| Compound | Space group | System | Method | Remark | Result |
|---|---|---|---|---|---|
| cubic YScAuAg | F-43m, #216 | neutral missing Sc atom (VSc), pure-element reservoirs, 32-atom supercell | SevenNet-l3i5 (machine-learned potential) | - | formation energy 1.3 eV |
| monoclinic Zr2VN2 | C2/m, #12 | - | r²SCAN | - | density of states within about 0.2 eV of the Fermi level 0.391 states/eV per atom |
| hcp cobalt metal | P6_3/mmc, #194 | substitutional Sb (SbCo), 1 out of 36 | r2SCAN+rVV10 | doubtful | net spin moment of the cell 60.39 μB |
| NaC | Immm | (010) surface, 16.2 Å film | HSE06 | - | ionization potential 6.1 eV |
| orthorhombic Ca2Ir2Ni | Immm, #71 | (100) surface plane, 4.3 Å thick | v2-sregTM | - | calculated band gap 0.0 eV |
| monoclinic PbGe3Sn8S8Te2Se2 | Cm, #8 | - | PET-MAD-S 1.6 (machine-learned potential) | - | volume 27 Å³ per atom |
| tetragonal FeCoPtNi | I-4m2, #119 | (100) surface plane, 7.3 Å thick | HISS | doubtful: the cells may be in different spin or electronic states, so their differences needn't come from the stated change | net magnetic moment 1.7 μB per atom |
| orthorhombic MgCuO2 | Cmme, #67 | neutral missing O atom (VO) (6-fold site), 32-atom supercell | HSE06 | - | density of states within about 0.4 eV of the Fermi level 0.172 states/eV per atom |
| triclinic Au5Ag4Zn4 | P-1, #2 | neutral Ag on the Au site (AgAu) (next to 3 Ag, 4 Au and 5 Zn), pure-element reservoirs, 26-atom supercell | AM05 | doubtful: it includes the strain energy of another functional's geometry | formation energy 0.2 eV |
| monoclinic barium tellurate (BaTeO4) | P2_1/c, #14 | (001) surface plane, 20.3 Å thick | r²SCAN | - | electron affinity 2.5 eV |
| hexagonal Ti4GaC2Se | P-6m2, #187 | - | rMS-RPBEl | doubtful: it includes the strain energy of another functional's geometry | formation energy -0.9 eV per atom |
| monoclinic Sc2V2O7 | C2/m, #12 | S dopant on an O site (S(O)) (2-fold site), with 3.57% sulfur | r²SCAN | - | net spin moment of the cell 8 μB; largest spin moment on one atom 1.088 μB |
| 4H-plumbous iodide | - | isolated sheet, layer number N = 1 | PBEsol+D3 | - | ionization potential 6.2 eV |
| hexagonal ZrRuAl | P-62m, #189 | (10-10) surface plane, 14.7 Å thick | r2SCAN+SOC | - | work function 3.9 eV |
| monoclinic PtNi2 | C2/m, #12 | (010) surface plane, 7.3 Å thick | PBEsol | - | density of states within about 0.2 eV of the Fermi level 1.690 states/eV per atom; spin polarisation near the Fermi level -62.57 %; largest spin moment on one atom 0.808 μB |
| tetragonal Sr2TaNbO6 | P4/mmm, #123 | neutral interstitial Ta (Ta(i)), 30-atom supercell | OFR2 | - | density of states within about 0.4 eV of the Fermi level 0.277 states/eV per atom |
| orthorhombic thallium manganese trichloride (TlMnCl3) | Pnma, #62 | (010) surface plane, 7.5 Å thick | optPBE-vdW | doubtful: it includes the strain energy of another functional's geometry | surface energy 0.3 J/m² |
| trigonal HfTi3C2 | P-3m1, #164 | Mn dopant on a Hf site (MnHf), with 16.7% manganese | r²SCAN | - | density of states within about 0.4 eV of the Fermi level 0.716 states/eV per atom; spin polarisation near the Fermi level -0.34 %; net spin moment of the cell 3.455 μB; largest spin moment on one atom 2.791 μB |
| orthorhombic B2NP | Pmc2_1, #26 | (110) surface plane, 7.5 Å thick | PBEsol+D3(BJ) | - | electron affinity 4.2 eV |
| Sc3Pt3CuGe2 | P31m | - | HSE06 | - | density of states within about 0.4 eV of the Fermi level 0.372 states/eV per atom |
| orthorhombic CaZnO2 | Pnma, #62 | - | B1WC | - | calculated widest gap near the Fermi level 3.534 eV; calculated gap between filled and empty levels 3.534 eV |
| monoclinic Hf4NiGe4 | C2/m, #12 | (110) surface plane, 13.8 Å thick | r²SCAN | - | surface energy 2.1 J/m² |
| tetragonal Pt8Sb | I4/mmm, #139 | - | HSE06 | - | calculated band gap 0.0 eV |
| Mg4Pd6SnPb | C2/m | - | r²SCAN | - | bulk modulus 112 GPa |
| monoclinic WCo5 | Pm, #6 | - | r²SCAN | - | lattice constant a 2.566 Å; lattice constant b 4.110 Å; lattice constant c 6.685 Å; density 11.48 g/cm³; mean distance to the nearest neighbour 2.446 Å; mean distance from W to its 12 nearest neighbours 2.576 Å |
| orthorhombic CaO4Cl2 | Ccce, #68 | isolated sheet, 2L | HSE06+D3 | - | calculated band gap 4.8 eV |
| cubic RhNiCuZn | F-43m, #216 | - | PBEsol | without LO-TO splitting | highest zone-center phonon frequency 249 cm⁻¹ |
| orthorhombic Li8O2BrCl3 | Amm2, #38 | - | LAK | doubtful: it includes the strain energy of another functional's geometry | energy of mixing from Li4OBr2 and Li4OCl2 in the I4/mmm structure 5.158 meV/atom |
| orthorhombic silicon(IV) oxide (SiO2) | P2_12_12_1, #19 | Au dopant on a Si site (AuSi) (site 2 of 2), 1 out of 16 | LDA | doubtful: it includes the strain energy of another functional's geometry | substitution energy 11.8 eV |
| rhombohedral La3ScO6 | R3, #146 | - | HSE06 | - | volume 16 Å³ per atom |
| CoPt2Ni | - | (100) film, about 9 Å thick ({110} on the underlying tetragonal axes), with Ru for the outermost Pt | PBEsol | - | density of states within about 0.2 eV of the Fermi level 1.531 states/eV per atom; spin polarisation near the Fermi level -20.73 %; largest spin moment on one atom 1.940 μB |
| MgRuGa | - | (100)-oriented film, ~10 Å thick, indexed on the ordered crystal's axes, outermost Ga replaced by Zn | HISS | - | calculated band gap 0.0 eV |